Calculated properties

Compound	System	Functional	Isotropic HFCC for ¹³C [MHz]	Anisotropic ¹³C HFC A$_{aniso}$ (A∥ = A$_{iso}$ + 2A_aniso) [MHz]	Integrated spin magnetization in the atom's Voronoi volume [electrons]
4H-SiC	complex formed by a nitrogen atom occupying a carbon lattice site and a silicon vacancy, 4H polytype, charge -2, spin 1/2, on the hexagonal site of C and the quasi-cubic site of Si, about C1 symmetry, nucleus: C with 3 Si at 1.78 Å, 3.38 Å from the atom with the most spin	PBEsol on HSE06 geometries	23.0	11.4	0.132